Computed values

BaPtF (#166) was studied in r²SCAN, where its shear modulus equals 29.0 GPa, its Young's modulus equals 77.2 GPa, its Poisson ratio equals 0.33, its density equals 8.41 g/cm³, its hydrostatic bulk modulus equals 74.5 GPa and its universal anisotropy index equals 0.69.